Task: estimate the r²SCAN+U result for Sr2FeCrO6 (No. 107).
Answer: largest atomic magnetic moment 3.69 Bohr magnetons, magnetisation μ_0M 0.60 T and ferromagnetic stabilization energy relative to the lowest competing magnetic order 9 meV per magnetic atom

Q: What does r²SCAN+U+rVV10 give for TiVMo2O6 (No. 146)?
A: The heat of formation is -2.41 eV/atom.

Task: estimate the HSE06 result for Sr2TeS (R-3m).
Answer: computed band gap 2.35 eV

Q: What does r²SCAN give for tetragonal Sr2FeOsO6?
A: The heat of formation is -2.24 eV/atom.

Task: estimate the r²SCAN result for elpasolite-type (NH4)2NaFeF6.
Answer: heat of formation -1.56 eV/atom

Task: estimate the PBE result for Na4O(O2) (No. 12).
Answer: net spin moment 0.00 μB/atom

Task: estimate the PBE result for KRh2S2 (No. 139).
Answer: net spin moment 0.23 μB/atom

Task: estimate the HSE06 result for SnO (No. 64).
Answer: computed smallest direct gap 2.50 eV
In the lab, SnO (P4/nmm) shows a smallest direct gap of 2.5 eV.